DFT results

DFT-HSE06 run on C₁₄H₂₄FeKN₈ (I4/m) finished: electronic permittivity = 2.49, refractive index = 1.58, birefringence = 0.004, reflectance below the gap = 0.050, electronic polarisability = 35.5 Å³ per formula unit